Simulation summary

When S on O's site next to a vacancy of O in monoclinic HfO2 [P21/c] (on the O site with 3 Hf neighbours at a mean 2.08 Å and the O site with 3 Hf neighbours at a mean 2.08 Å, net spin 1 μB at charge -1 and 0 μB at charge -2) is calculated with DD-r2SCAN (remark: it has rearranged away from the named sites; one charge is never the lowest (negative U)), the ΔQ (-1/-2) is 3.18 amu^½ Å and the largest single-atom relaxation between charge states -1 and -2 is 0.13 Å.

We ran r2SCAN+rVV10 on rescaled PBEsol geometries on the open [11-2] step on the (111) surface of nickel disilicide (NiSi2) (fluorite structure, unreconstructed, terrace ending in a whole Si-Ni-Si layer, one layer high, from the vicinal (375) surface with terraces 9.5 Å wide, second lowest-energy edge termination in PBEsol at midway chemical potentials, whose least coordinated atom is Si with 5 neighbours, stoichiometric) (remark: such dipoles came out smaller than the few measured ones) and found that its step dipole per period along the edge (positive values lower the work function) is -0.427 D.

When gaseous Rh(SiH3)(CO) (name: carbonyl(silyl)rhodium) is calculated with binary-encounter-Bethe (BEB) theory on G0W0 levels//ωB97X-D3(BJ) (remark: not checked against measurements), the ionization rate constant Kiz for Maxwellian electrons at Te = 2 eV is 8.1e-16 m³/s, the ionization rate constant Kiz for Maxwellian electrons at Te = 3 eV is 5.1e-15 m³/s, the ionization rate constant Kiz for Maxwellian electrons at Te = 5 eV is 2.7e-14 m³/s and the ionization rate constant Kiz for Maxwellian electrons at Te = 10 eV is 1.2e-13 m³/s.

When an ordered alloy with Cr on 1 of 16 Cu sites in Cu [Fm-3m] (neutral Cu15Cr cell of symmetry Im-3m, in tension along [110], other stresses relaxed) is calculated with DFT (PBEsol) (remark: not checked against measurements; earlier instabilities weren't tested), the theoretical tensile strength, taken at the first true-stress peak is 5.50 GPa, the engineering strain at the peak of the tensile stress–strain curve is 7.5 % and the change in ideal tensile strength relative to the pure host is -3.1 %.

We ran r2SCAN meta-GGA on the Ga_{In}-C_{O} complex in bixbyite indium(III) oxide [No. 206] (charge +2, C1 symmetry, atom: the defect's C, with 2 O and 1 Ga as neighbours) and found that its highest single-atom vibrational wavenumber with all other atoms frozen is 1199 1/cm, its second-highest vibrational wavenumber from the single-atom partial Hessian (all other atoms frozen) is 1161 1/cm and its ν̃_E (softest axis, all other atoms fixed) is 449 1/cm.

We ran r2SCAN-D4/SMD//B3LYP-D4 on cleavage of the Ti–O bond of Ti(OH)3–OSi(OH)3, a molecular model of titanium silicate, by H2O2 in aqueous solution with retention of the O–O linkage (3 further explicit waters, etchant at 1 mol/L, a path on which the metal first binds the new group) (remark: this method missed its lab check; the change with temperature is unreliable; the metal has fewer neighbors than in many solids, so may react far more easily than its film; the metal may hold too few waters; ωB97M-V's barriers on metals are below measured ones; forms with a further bridge, which can be much lower, were left out) and found that its log10 of the Eyring rate constant per bond (s⁻¹) at 80 °C and 1 M etchant is 7.2.

When the band of the Si-O stretch of OH bonded to Si (mixed with the motion of the slab's own bonds; 3 modes per cell) at the reacting site after the step Y-O-H* + HfCl4 → Y-O-HfCl3* + HCl (earlier: YCp3 binds at O-H and loses Cp as CpH, then H2O replaces the grafted group's Cp with OH, releasing CpH (twice)) on OH-terminated α-cristobalite SiO2(101) with 4.9 single Si-OH groups per nm² (1.6 nm² cell) is calculated with r2SCAN+rVV10 (remark: such values missed their lab check in r2SCAN+rVV10; one OH had gained or lost an atom beforehand, which the equation doesn't show; the product may have lower forms), the intensity-weighted band center in the harmonic approximation is 913 1/cm and the harmonic frequency ω of the deuterated analog (D for H) is 913 1/cm.

When an H atom (of a hydroxyl; nearest O at 0.970 and 2.73 Å; its O has Ga at 1.90 Å (which has 4 O), In at 2.25 Å (6 O), Zn at 2.25 Å (5 O)) at an O vacancy holding two H (charge +2; as one H on metal and a hydroxyl; the missing O was bonded to 1 In, 2 Ga and 1 Zn; nearest metals Ga at 1.8 Å, Ga at 2.3 Å, In at 2.4 Å, Zn at 2.8 Å and Ga at 3.4 Å) in a-InGaZnO (In:Ga:Zn = 2:3:1) is calculated with LAK on r2SCAN geometries (remark: such values missed their lab check, which had only other elements; a learned potential made the glass), the ²H quadrupole coupling constant C_Q is 0.290 MHz and the EFG asymmetry parameter η is 0.02.

We ran rev-vdW-DF2 on one Zn atom adsorbed on a monolayer of h-BN (remark: the same calculation in r2SCAN+rVV10 missed its lab check on metal adatoms) and found that its Ead, free-atom reference (negative for exothermic adsorption) is -0.122 eV.

We ran HSE06-D3(BJ)//r2SCAN+rVV10 on the ligand transfer F* + AlCl(CH3)2 → CH3* + AlFCl(CH3), which hands CH3 to the added Zr atom (originally bonded to 6 F) on β-ZrF4(100) with one added ZrF4 unit (1.54 nm² cell) (remark: not checked against measurements; a surface atom is also pulled from its site; the product has a lower form) and found that its net reaction energy including product desorption, relative to the separated reactants is 1.15 eV and its E_des of the gaseous product is 2.56 eV.

When a Zn atom (neighbours O at 1.86 and 1.97 Å; H at 1.57 Å; nearest metal Ga at 2.99 Å; 1.57 Å from the defect) at an O vacancy with one H 3.7 Å away (charge -1; as H on metal; the missing O was bonded to 1 In and 2 Zn; the metals nearest to the vacant site are In at 1.7 Å, Zn at 1.8 Å, Zn at 1.9 Å, Zn at 2.5 Å and Zn at 3.2 Å) in low-density amorphous InGaZnO4 (5.24 g/cm³) is calculated with HSE06 on r2SCAN geometries (remark: such values missed their lab check; a learned potential made the glass; metals trap two of the electrons, and in HSE06 such forms are almost never as stable as charge +1), the nuclear quadrupole coupling constant C_Q of ⁶⁷Zn is 52.8 MHz and the EFG asymmetry parameter η is 0.57.

When the aqueous cleavage of the Si-O bond of Si((CH2)3NH2)(OH)2-OSiH3 (a cluster model of a low-k film or a silane's monolayer) by acid hydrolysis with H3O⁺ (3 further explicit waters, etchant at 1 mol/L, associative path) is calculated with PBE0-D3(BJ)/SMD//B3LYP-D4 (remark: this method missed its lab check; in ωB97M-V/SMD it lies below a neighboring minimum, so is no barrier from that side), the relative free energy of the second transition structure (H transfer) at 25 °C, with the sum of the isolated reactants set to zero is 56.3 kJ mol⁻¹ and the G(TS3, Si-O breaking + H transfer) − G(separated reactants) at 25 °C is 50.9 kJ mol⁻¹.

We ran rev-vdW-DF2 on the band of the bend of OH bonded to Hf and two La (the 3rd highest in wavenumber of 4 such; one mode per cell) at the reacting site after the step O-HfCl3* + H2O → O-HfCl2(OH)* + HCl (earlier: HfCl4 binds at O-H and loses Cl as HCl) on hydroxyl-terminated hexagonal La2O3(0001) with a surface OH density of 10.0 nm⁻² (1.2 nm² cell) (remark: such values missed their lab check in r2SCAN+rVV10; one of several forms of this termination; the product may have lower forms; less sure, as it couples to atoms that were held) and found that its harmonic wavenumber is 759 1/cm.

We ran LAK on r2SCAN geometries on an In atom (bonded to 4 O and 1 H; to 4 O without the defect; 2.13 Å from the defect) at interstitial H (charge -1; as H on metal; nearest metals Ga at 1.7 Å, In at 2.1 Å, In at 2.1 Å, In at 2.9 Å and Ga at 3.2 Å) in a-InGaZnO (In:Ga:Zn = 3:2:1) (remark: such values missed their lab check, which had only other elements; a learned potential made the glass; usually not the lowest form at this charge) and found that its QCC C_Q for In-115 is 269 MHz.

When a Ga atom (neighbours O at 1.92, 1.96 and 1.99 Å; H at 1.61 and 1.87 Å; nearest metal Ga at 3.02 Å; 1.61 Å from the defect) at an O vacancy holding two H (charge 0; as two H on metals; the missing O was bonded to 2 Ga and 1 Zn; nearest metals Ga at 1.7 Å, Ga at 1.9 Å, Zn at 2.0 Å, Ga at 3.0 Å and Ga at 3.2 Å) in amorphous Ga-Zn oxide (Ga:Zn = 5:1) is calculated with r2SCAN meta-GGA (remark: not checked against measurements; a learned potential made the glass; with the core hole its sign may differ), the initial-state Ga 1s binding energy relative to the average for gallium in the defect-free film is 0.41 eV and the Ga 1s binding energy shift in the initial-state approximation, relative to the same atom without the defect is 0.03 eV.

When the polar Pca2₁ phase of HfO2 with 12.5 cat.% Ti ((111) film at 0% biaxial strain, one quasi-random Hf28Ti4O64 cell, lowest unconstrained path found for polarization reversal in 32 formula units) is calculated with HSE06 on r2SCAN+rVV10 geometries (remark: not checked against measurements; the saddle is unconfirmed), the polarization switching barrier is 11.6 meV per formula unit.

When an InTe monolayer with the GaSe structure on polar monolayer Ga2Se3 with the α-In2Se3 structure (√3×√3 on 2×2 cells, rotated by 30°, the polar layer strained to fit, the polar layer's dipole towards GaSe-type InTe, which lies on its fourfold side) is calculated with r2SCAN+rVV10 (remark: not checked against measurements), the binding energy between the layers is 11.79 meV Å⁻², the van der Waals gap (distance between facing atomic planes) is 3.690 Å, the electrostatic potential difference (top vacuum minus bottom vacuum) is 1.282 V and the electron transfer from the polar layer to GaSe-type InTe is 0.85 ×10¹² cm⁻².

When the removal of one surface atom as In(g) on initially bare InP(110), after adsorbing 4.1 N per nm² (1.47 nm² cell) is calculated with HSE06//r2SCAN+rVV10 (remark: not checked against measurements; a rebuilt layer, which a real surface needn't reach; an upper bound), the removal energy at the easiest site found, with any ligands taken from the surface is 3.42 eV.

When a single Ir adatom at a triangular-microfacet step edge (B step) on the (111) face of Ag is calculated with r2SCAN+rVV10 (remark: the adatom is metastable, as it's lower once it enters or rearranges the surface; functionals disagree on its spin), the energy change on moving from the terrace to the foot of the step is -1.067 eV.

When a Si vacancy near the 4H-SiC/nitrided SiO2 interface, polar faces (3.2 Å into the 4H-SiC from interface 1, the Si face, (0001), of 4H-SiC against nitrided SiO2, at a site bonded to 4 C) is calculated with HSE06 hybrid DFT (remark: one site in one model; the defect moves or rebonds away from this site; its rebonding leaves an atom further out short of a bond; a broken-symmetry spin state; this method missed its lab check), the effective U for charge state +1 is 0.79 eV and the effective U for charge state 0 is 0.41 eV.

We ran r2SCAN with a full core hole on an O atom (of a hydroxyl; neighbours Ga at 1.84 Å (which has 4 O), In at 2.15 Å (6 O); H at 0.987 Å; 0.99 Å from the defect) at interstitial H (charge +1; as a hydroxyl; nearest metals Ga at 2.2 Å, Ga at 2.5 Å, In at 2.6 Å, Ga at 2.8 Å and Ga at 3.0 Å) in a-In-Ga-O (cation ratio In:Ga = 1:5) (1 eV broadening, energy scale calibrated to ZnO's measured peak) (remark: not checked against measurements; a learned potential made the glass) and found that its peak absorption cross section at the oxygen K edge (1st peak out of 3) is 1.02 Mb, its O K-edge XANES peak height (absolute cross section, 2nd of 3 peaks) is 1.48 Mb and its photoabsorption cross-section σ at the 3rd of 3 O K-edge peaks is 0.39 Mb.

We ran r2SCAN meta-GGA on Si migration by the vacancy mechanism in MoC [P-6m2] (on C's site, paired with a vacancy of C, rich limits set by the pure elements or spontaneous vacancies, ignoring other compounds) (remark: this method missed its lab check; diffusion in real samples may be far faster) and found that its diffusion activation energy at the equilibrium vacancy concentration under Mo-rich conditions is 4.06 eV and its diffusion activation energy at the equilibrium vacancy concentration under C-rich conditions is 4.49 eV.

When the removal of one surface atom as SiBr4(g) on initially bare Si(111)-(2×2) adatom–rest-atom surface after adsorption of 5.9 HBr per nm² (1.53 nm² cell) is calculated with RPBE//r2SCAN+rVV10 (remark: not checked against measurements; a rebuilt layer, which a real surface needn't reach; an upper bound), the removal energy at the easiest site found, with any ligands taken from the surface is 1.40 eV.

We ran LAK on r2SCAN geometries on an O atom (bonded to 3 In; 3.23 Å from the defect) at an O vacancy (charge 0; the missing O was bonded to 4 In; nearest metals In at 1.5 Å, In at 2.2 Å, In at 2.2 Å, In at 2.5 Å and In at 3.7 Å) in amorphous In-Ga oxide (In:Ga = 3:1) (remark: such values missed their lab check; a learned potential made the glass) and found that its ¹⁷O C_Q is 3.92 MHz.